Calculated properties

Compound  Symmetry  System  Functional  Remark  Result
ScZrRu2  Fm-3m  (110) surface, 6.8 Å film  WC  -  average DOS within approximately ±0.2 eV of the Fermi level 1.101 states/eV per atom
C3 Si4 Sn1  R3m, rhombohedral  neutral Si-site vacancy (next to 4 C), relative to the pure elements, supercell of 32 atoms  PBEsol  -  formation enthalpy 5.16 eV
Au4 In5 Sn3  I-42m, tetragonal  -  PET-OMAD-S (machine-learned potential)  -  shear modulus (VRH average) 9.62 GPa; E_VRH 27.54 GPa; elastic stiffness c11 82.48 GPa; elastic stiffness c12 60.25 GPa; elastic stiffness c13 60.25 GPa; elastic stiffness c33 82.74 GPa
Sn2Ge3Se2Te3  R3m  (11-20) surface, 4.2 Å film  r2SCAN  -  E_vac − E_VBM 4.97 eV
ZrPdIn2  Cmcm  (001) surface, 3.5 Å film  optB88-vdW  -  calculated band-gap energy 0.00 eV
Al2 Ni1 Pt1 Ti2  P-6m2, hexagonal  -  HSE06  -  calculated band-gap energy 0.00 eV
Ca1 Co1 F4  I4_1/a, tetragonal  -  HSEsol  -  magnetization M 0.50 μB/atom
Cu1 Ga1 Ir1 Pd1  F-43m, cubic  (110) slab, 4.2-Å-thick slab  BEEF-vdW  doubtful: it includes the strain energy of another functional's geometry  γ_surf 1.48 J/m^2
S2 Ta3  I4/mmm, tetragonal  Ta-site Hf (10-fold site), substituted fraction x = 1/15  r²SCAN+rVV10  -  average DOS within approximately ±0.4 eV of the Fermi level 0.498 states/eV per atom
ZrSnS4  Cm  sheet, 2 layers  HSE06+D3  -  calculated band-gap energy 1.19 eV
NpAl3  Pm-3m  neutral Np vacancy, 32-atom cell  PBEsol  -  average displacement of first-nearest-neighbor atoms away from the defect site -0.089 Å; largest displacement of a host atom 0.089 Å
CsCl-type PdIn  -  In-site Ti, substituted fraction x = 1/16  r2SCAN  -  average DOS within approximately ±0.4 eV of the Fermi level 0.425 states/eV per atom